Simulation summary

optB88-vdW//rev-vdW-DF2 run on reaction HI* → H* + I* on Ru(0001) precovered with 1.3 dmpd per nm², 1.59 nm² cell, dmpd: 2,4-dimethylpentadienyl (remark: the same calculation in rev-vdW-DF2 missed its lab check on clean surfaces' barriers; the saddle is mainly another motion than the bond's breaking) finished: reverse Ea relative to isolated adsorbed products = 2.43 eV